First-principles data

- hydroxylated (101) surface of α-cristobalite SiO2, 4.9 OH nm⁻², all single silanols, reaction O-WF5* + H2O → O-WF4(OH)* + HF (co-reactant's ligand exchange; following O-H* + WF6 → O-WF5* + HF; the grafted W is bonded to one O of the surface), cell cross-section 1.63 nm² parallel to the surface: transition-state theory on rev-vdW-DF2//r²SCAN+rVV10 (remark: r2SCAN+rVV10 missed its lab check on barriers) log10(k/s⁻¹) from the adsorbed state at 300 °C 3.9, log10(k/s⁻¹) from the adsorbed state at 400 °C 4.9
- (001)-(2×1) surface of Si0.5Ge0.5, hydrogen-terminated away from the reaction site, reaction Si2H6(g) → SiH3* + SiH3* (dissociative adsorption) at the two atoms of one dimer (bare Si and bare Si), cell cross-section 2.46 nm² parallel to the surface: transition-state theory on r²SCAN+rVV10 (remark: this method missed its lab check on barriers; one random arrangement of the alloy) log10(k/s⁻¹) from the adsorbed state at 800 °C 10.0, log10(k/s⁻¹) from the adsorbed state at 1000 °C 10.3
- Mo(110) bearing 0.9 terrace F per nm², etch step *MoO2 + *F → MoO2F(g) (the Mo is an adatom, and takes F from the terrace), simulation cell with a 1.12 nm² cross-section parallel to the surface: transition-state theory on rev-vdW-DF2//r²SCAN+rVV10 (remark: not checked against measurements; the products lie above the transition state) log10[k(25 °C)/s⁻¹] for crossing the barrier 4.2, log10[k(250 °C)/s⁻¹] for crossing the barrier 7.9, log10[k(600 °C)/s⁻¹] for crossing the barrier 9.9
- H-covered Si(001)-2×1, strained by −3.0% in its plane, reaction H* + H* → H2(g) (recombinative desorption) with one atom from each of two neighbouring top atoms that aren't dimerised (SiH-H and SiH-H), 2.22 nm² cell: transition-state theory on RPBE//r²SCAN+rVV10 (remark: r2SCAN+rVV10 missed its lab check on barriers; a lower path may exist) lg(k/s⁻¹) at 400 °C -4.6, lg(k/s⁻¹) at 600 °C -0.4, lg(k/s⁻¹) at 800 °C 2.2, lg(k/s⁻¹) at 1000 °C 4.0
- Re(0001) with 1.0 Br per nm² on its terrace, etch step *ReBr2 + *Br → ReBr3(g) (the Re is an adatom, and takes Br from the terrace), 1.05 nm² cell: transition-state theory on RPBE//r²SCAN+rVV10 (remark: not checked against measurements; the products lie above the transition state) log10 k (k in s⁻¹) at 25 °C, starting from an intermediate -9.8, log10 k (k in s⁻¹) at 250 °C, starting from an intermediate -0.2, log10 k (k in s⁻¹) at 600 °C, starting from an intermediate 4.9
- Al(111) bearing 8.2 terrace H per nm², etch step *AlH + *H → AlH2(g) (the Al is an adatom, and takes H from the terrace), simulation cell with a 1.10 nm² cross-section parallel to the surface: transition-state theory on RPBE//r²SCAN+rVV10 (remark: not checked against measurements; the products lie above the transition state) log10[k(25 °C)/s⁻¹] for crossing the barrier 11.2
- Nb(110) bearing 4.9 terrace Cl per nm², etch step *NbCl2 + *Cl → NbCl3(g) (the Nb is an adatom, and takes Cl from the terrace), simulation cell with a 1.23 nm² cross-section parallel to the surface: transition-state theory on rev-vdW-DF2//r²SCAN+rVV10 (remark: not checked against measurements; the products lie above the transition state; the saddle may be that of another motion) log10[k(25 °C)/s⁻¹] for crossing the barrier 4.6, log10[k(250 °C)/s⁻¹] for crossing the barrier 8.2, log10[k(600 °C)/s⁻¹] for crossing the barrier 10.0
- hydroxylated α-Al2O3(0001), with 15.3 bridging OH per nm², reaction O-H* + O-Hf(OH)3* → (O)2Hf(OH)2* + H2O (condensation; following O-H* + HfCl4 → O-HfCl3* + HCl and then O-HfCl3* + H2O → O-HfCl2(OH)* + HCl and then O-HfCl2(OH)* + H2O → O-HfCl(OH)2* + HCl and then O-HfCl(OH)2* + H2O → O-Hf(OH)3* + HCl; the grafted Hf is bonded to one O and two OH of the surface), 1.37 nm² cell: transition-state theory on rev-vdW-DF2//r²SCAN+rVV10 (remark: not checked against measurements; the products lie above the transition state) lg(k/s⁻¹) at 100 °C 6.7, lg(k/s⁻¹) at 200 °C 8.1, lg(k/s⁻¹) at 300 °C 8.9, lg(k/s⁻¹) at 400 °C 9.5
- sixfold-coordinated site on the α-AlF3 (01-12) surface, ligand transfer F* + AlCl(CH3)2 → CH3* + AlFCl(CH3), which hands CH3 to a top Al atom (originally bonded to 6 F), simulation cell with a 1.92 nm² cross-section parallel to the surface: transition-state theory on ωB97M-V//r²SCAN+rVV10 (remark: r2SCAN+rVV10 missed its lab check on barriers; a higher saddle may lie on the way; a lower path may exist; the barrier may be largely the molecule's release from another site; the products lie above the transition state; the saddle may be that of another motion) log10(k/s⁻¹) from the adsorbed state at 150 °C -4.7, log10(k/s⁻¹) from the adsorbed state at 250 °C -1.4, log10(k/s⁻¹) from the adsorbed state at 350 °C 0.8
- InAs(110) surface without adsorbates, reaction Sb (adatom) + As (top layer) → Sb (top layer) + As (adatom) (an adatom's exchange into the top layer), cell cross-section 1.57 nm² parallel to the surface: transition-state theory on RPBE//r²SCAN+rVV10 (remark: not checked against measurements; a lower path may exist) lg(k/s⁻¹) at 400 °C 5.9, lg(k/s⁻¹) at 550 °C 7.1, lg(k/s⁻¹) at 700 °C 7.9
- hydroxylated monoclinic HfO2(001), with 7.6 bridging OH per nm², reaction O-H* + AlMe2(OiPr) → O-AlMe(OiPr)* + CH4 (first ligand exchange), calculated in a cell of 1.06 square nanometers: transition-state theory on r²SCAN+rVV10 (remark: this method missed its lab check on barriers) log10(k/s⁻¹) from the adsorbed state at 100 °C 4.2, log10(k/s⁻¹) from the adsorbed state at 200 °C 6.1, log10(k/s⁻¹) from the adsorbed state at 300 °C 7.4, log10(k/s⁻¹) from the adsorbed state at 400 °C 8.3
- H-covered Si(001)-2×1, with one C atom just under the site, reaction Si2H6(g) + H* → SiH3* + SiH4(g) (exchange with a surface group; the molecule's Si atom gives one of its own H atoms to the leaving group, and takes the surface's) at a surface Si atom, 2.36 nm² cell: transition-state theory on ωB97M-V//r²SCAN+rVV10 (remark: not checked against measurements) log10(k/s⁻¹) from the adsorbed state at 800 °C 3.4, log10(k/s⁻¹) from the adsorbed state at 1000 °C 4.8